yttrium-doped tetragonal Hf<sub>0.5</sub>Zr<sub>0.5</sub>O<sub>2</sub> (P42/nmc), 6.25% of cation sites, with O vacancies on 1.56% (compensating) plus 3.12% (uncompensated) of O sites, σ = 0, single SQS configuration, Hf<sub>15</sub>Zr<sub>15</sub>Y<sub>2</sub>O<sub>61</sub>
functional: r²SCAN+rVV10
remark: this method missed its lab check
mean static permittivity (at fixed strain): 39.7
lowest principal static permittivity (at fixed strain): 21.3
middle principal static permittivity (at fixed strain): 47.3
highest principal static permittivity (at fixed strain): 50.5

amorphous indium-gallium oxide (1:1 In:Ga), O atom (neighbours Ga at 1.88 Å (which has 4 O), Ga at 1.93 Å (5 O), Ga at 1.98 Å (5 O)), non-defective cell, melt-quench realization 2, spectrum broadened by 1 eV, photon energies calibrated using the experimental ZnO peak
functional: r²SCAN with half a core hole
remark: not checked against measurements; a learned potential made the glass
peak cross-section of the O K-edge absorption (the only peak): 1.27 Mb

a-InGaZnO (In:Ga:Zn = 1:2:1), Zn atom (bonded to 4 O at 1.94 to 2.02 Å), no defects, quench #3
functional: HSE06 on r²SCAN geometries
remark: such values missed their lab check; a learned potential made the glass; the sign means little, as η is near 1
quadrupole coupling C_Q of ⁶⁷Zn: -16.4 MHz

bare Si(100) in the p(2×2) buckled-dimer reconstruction, Sn atom (in C6H18N3Sn; bonded to 3 N) of reacted Sn(NMe2)4 (split into C6H18N3Sn (on Si) and C2H6N (on Si)), adsorption density 0.85 nm⁻²
functional: PBEsol ΔSCF on r²SCAN+rVV10 geometries
remark: not checked against measurements; other products may be lower
core-level Sn 3d5/2 binding-energy shift (relative to Sn bonded to 4 N in gaseous Sn(NMe2)4): -0.13 eV